MgHf2Zr3N6 (C2/m) was studied in r²SCAN, where its first-neighbor distance r(Mg–N) equals 2.21 angstrom, its first-neighbor distance r(Hf–N) equals 2.23 angstrom and its first-neighbor distance r(Zr–N) equals 2.27 angstrom.